First-principles data

formula	symmetry	theory	V/N [A^3/atom]
AuNiO₂	R3̄m, rhombohedral	WC	11.3
Pd₅Al	C2/m, monoclinic	r2SCAN meta-GGA	14.6
NiAg₇	Fm3̄m, cubic	LAK	18.2
CuAgCd₂Ga₂Se₆	P1, triclinic	GGA-PBEsol	24.6